DFT results

Within SevenNet-0 (machine-learned potential), ordered Ga<sub>0.25</sub>Al<sub>0.75</sub>N (Pm) is found to have a volume per atom of 10.9 Å^3/atom.
Within MACE-MPA-0 (machine-learned potential), titanium nitride (TiN) (+1.5% biaxial strain parallel to (110)) is found to have a strain energy of 6.507 meV per atom and an average in-plane stress (σ<sub>xx</sub> + σ<sub>yy</sub>)/2 (tensile > 0) of 7.152 GPa.